ordered BaPb3Se2.5S1.5 [I4/mmm, No. 139] by r²SCAN (remark: doubtful: the cell and its end members may not have kept one structure) → energy of mixing from BaPb3S4 and BaPb3Se4 in the P4/mmm structure 10.80 meV/atom